| compound | space group | case | method | remark | result |
|---|---|---|---|---|---|
| NbV2C3 | P-3m1 | - | PBE | - | density of states N(E) averaged over approximately E_F ± 0.4 eV 0.526 states/eV per atom |
| Co2Si | Pnma | - | PBEsol | - | density of states N(E) averaged over approximately E_F ± 0.4 eV 0.966 states/eV per atom; electron spin polarization in an energy window around E_F -5.13 %; maximum local spin moment 0.297 μB |
| SnSi2Ge3 | P3m1 | neutral germanium-on-silicon antisite (GeSi) (site 1 of 2), calculated in a cell of 24 atoms | optB88-vdW | - | density of states N(E) averaged over approximately E_F ± 0.4 eV 0.084 states/eV per atom |
| Zr2CS MAX phase | - | - | rSCAN | doubtful: the average over energy may be far from the value at the Fermi level itself, and can even change the other way | density of states N(E) averaged over approximately E_F ± 0.4 eV 0.229 states/eV per atom |
| AgAl | P-6m2 | Si substituting for Al, under -0.8% of biaxial strain in the (0001) plane, 5.56% Si | PBE+D4 | - | density of states N(E) averaged over approximately E_F ± 0.4 eV 0.254 states/eV per atom |
| MoNbSe4 | P-6m2 | niobium-site tantalum (TaNb), substitution level 1/4 | rev-vdW-DF2 | - | density of states N(E) averaged over approximately E_F ± 0.4 eV 0.390 states/eV per atom |
| Nb2PdS6 | - | 2D form | PBEsol | - | density of states N(E) averaged over approximately E_F ± 0.4 eV 0.173 states/eV per atom |
| MoAs | P63/mmc | - | r²SCAN+SOC | - | density of states N(E) averaged over approximately E_F ± 0.4 eV 0.453 states/eV per atom |
| Ta4ZrC5 | R-3m | - | r2SCAN | - | density of states N(E) averaged over approximately E_F ± 0.4 eV 0.257 states/eV per atom |
| YGe3 | C2/c | yttrium-site zirconium (ZrY), substitution level 1/8 | r2SCAN | - | density of states N(E) averaged over approximately E_F ± 0.4 eV 0.295 states/eV per atom |
| C15 Laves phase BaPd2 | Fd-3m | neutral Ba vacancy, 24-atom cell | PBEsol | - | density of states N(E) averaged over approximately E_F ± 0.4 eV 0.332 states/eV per atom |
| FeZr2 | I4/mcm | - | r²SCAN+SOC | - | density of states N(E) averaged over approximately E_F ± 0.4 eV 0.969 states/eV per atom |